[r2SCAN+rVV10] clean Co(0001) surface, surface Co atom (bonded to H and 9 Co, and to C of the adsorbate; 0.1 Å above the adsorbate-free surface's top heavy atom) beside intact adsorbed AlMe2Cl, coverage 1.19 per nm² (remark: partly dissociated, with a bond stretched by over 18%; at best metastable, as a reacted form is lower): bond length Co-H = 1.84 Å, shortest bond length Co-Co = 2.41 Å, longest bond length Co-Co = 2.51 Å, bond length Co-C (to the adsorbate) = 2.30 Å
[r2SCAN+rVV10] bare Rh(111), Co atom (bonded to H, 4 C and Co, and to Rh of the surface) of intact adsorbed dicobalt hexacarbonyl tert-butylacetylene, coverage 1.01 per nm² (remark: partly dissociated, with a bond stretched by over 18%; at best metastable, as a reacted form is lower): bond length Co-H = 1.72 Å, shortest bond length Co-C = 1.74 Å, longest bond length Co-C = 2.19 Å, bond length Co-Co = 2.71 Å, bond length Co-Rh (to the surface) = 2.71 Å, height above the adsorbate-free surface's top heavy atom = 2.3 Å